DFT results

1. monoclinic Cs4Te3Se (Pm, monoclinic): revTPSS median optical transition energy 4.883 eV
2. orthorhombic Al3Sb2Se (Immm, orthorhombic): DFT-LDA density of states within about 0.2 eV of the Fermi energy 0.271 states/eV per atom